Simulation summary

- ordered Ge0.125Si0.875 (space group P-43m): PBEsol computed minimum direct energy gap 0.281 eV
- AgInSTe (space group I212121): r2SCAN+SOC average volume per atom 29 Å³ per atom
- Ge2Si (space group Imm2), -4.5% uniaxial strain parallel to [001]: PBEsol strain-induced change in total energy 13.64 meV/atom, uniaxial stress σ (positive in tension) -4.232 GPa
- ordered Ca0.2Sr0.8 (space group R-3m): HSE06 average volume per atom 55 Å³ per atom
- Pb4CdSTe4 (space group R-3m), +1% uniaxial strain parallel to [1-100]: r²SCAN (remark: without LO-TO splitting) top zone-centre optical mode 187 cm^-1
- Sr2Ca4TeSe2S3 (space group C2): PBEsol (remark: doubtful) electron effective mass 0.38 m_e
- YScAlN3 (space group P3m1), [1-100] axis strained by +2.4%, remaining dimensions unchanged: r²SCAN computed band gap E_g 0.7 eV
- B11 TiAg (space group P4/nmm), +2.4% uniaxial strain along [110]: MACE-MPA-0 (machine-learned potential) strain-induced change in total energy 1.718 meV/atom, uniaxial stress σ (positive in tension) 1.370 GPa